monoclinic GdSbO4 in P2/c, No. 13; r²SCAN; electron effective mass 0.43 m_e
cubic IrKRbCsBr6 in F-43m, No. 216; r²SCAN; electron effective mass 0.65 m_e